When orthorhombic Ga2 O8 Sb1 Ta1 in #44 is calculated with HSE06, the electron Fermi-surface complexity factor calculated with the HSE06 hybrid functional is 1, the smallest principal electron effective mass (HSE06) is 0.34 m0, the largest principal electron effective mass (HSE06) is 0.66 m0, the HSE06 minimum direct CB1–CB2 splitting near the CBM is 0.50 eV, the assured Fermi surface complexity factor for electrons from HSE06 is 1 and the assured electron density-of-states effective mass (HSE06) is 0.43 m0.
When ilmenite ZnSnO3 is calculated with HSE06, the electron Fermi-surface complexity factor calculated with the HSE06 hybrid functional is 1, the smallest principal electron effective mass (HSE06) is 0.24 m0, the largest principal electron effective mass (HSE06) is 0.26 m0, the assured Fermi surface complexity factor for electrons from HSE06 is 1, the assured electron density-of-states effective mass (HSE06) is 0.24 m0 and the HSE06 minimum same-k energy spacing from the lowest conduction band to the next near the conduction band minimum (up to 5 eV) is 4.15 eV.
We ran HSE06 on h-MgO in P63/mmc and found that its electron Fermi-surface complexity factor calculated with the HSE06 hybrid functional is 1, its smallest principal electron effective mass (HSE06) is 0.36 m0, its largest principal electron effective mass (HSE06) is 0.42 m0, its assured Fermi surface complexity factor for electrons from HSE06 is 1 and its assured electron density-of-states effective mass (HSE06) is 0.38 m0.
We ran HSE06 on hexagonal ordered Mg0.7Zn0.3O in #187 and found that its electron Fermi-surface complexity factor calculated with the HSE06 hybrid functional is 1, its smallest principal electron effective mass (HSE06) is 0.34 m0, its largest principal electron effective mass (HSE06) is 0.39 m0, its HSE06 minimum direct CB1–CB2 splitting near the CBM is 0.32 eV, its assured Fermi surface complexity factor for electrons from HSE06 is 1 and its assured electron density-of-states effective mass (HSE06) is 0.35 m0.
We ran HSE06 on tetragonal Al2 Ca1 Nd2 O7 in #139 (remark: without spin-orbit coupling) and found that its electron Fermi-surface complexity factor calculated with the HSE06 hybrid functional is 1, its smallest principal electron effective mass (HSE06) is 0.53 m0, its largest principal electron effective mass (HSE06) is 0.79 m0, its HSE06 minimum direct CB1–CB2 splitting near the CBM is 1.57 eV, its assured Fermi surface complexity factor for electrons from HSE06 is 1 and its assured electron density-of-states effective mass (HSE06) is 0.59 m0.
When clinopyroxene MgGeO3 in C2/c is calculated with HSE06, the electron Fermi-surface complexity factor calculated with the HSE06 hybrid functional is 1, the smallest principal electron effective mass (HSE06) is 0.37 m0, the largest principal electron effective mass (HSE06) is 0.41 m0, the HSE06 minimum direct CB1–CB2 splitting near the CBM is 2.3 eV, the assured Fermi surface complexity factor for electrons from HSE06 is 1 and the assured electron density-of-states effective mass (HSE06) is 0.38 m0.
When orthorhombic Al2 Be1 Ga1 Ge1 N5 in #36 is calculated with HSE06, the electron Fermi-surface complexity factor calculated with the HSE06 hybrid functional is 1, the smallest principal electron effective mass (HSE06) is 0.29 m0, the largest principal electron effective mass (HSE06) is 0.34 m0, the HSE06 minimum direct CB1–CB2 splitting near the CBM is 0.99 eV, the assured Fermi surface complexity factor for electrons from HSE06 is 1 and the assured electron density-of-states effective mass (HSE06) is 0.31 m0.
We ran HSE06 on BeGeN2 in Pbam and found that its electron Fermi-surface complexity factor calculated with the HSE06 hybrid functional is 1, its smallest principal electron effective mass (HSE06) is 0.29 m0, its largest principal electron effective mass (HSE06) is 0.38 m0, its HSE06 minimum direct CB1–CB2 splitting near the CBM is 1.32 eV, its assured Fermi surface complexity factor for electrons from HSE06 is 1 and its assured electron density-of-states effective mass (HSE06) is 0.31 m0.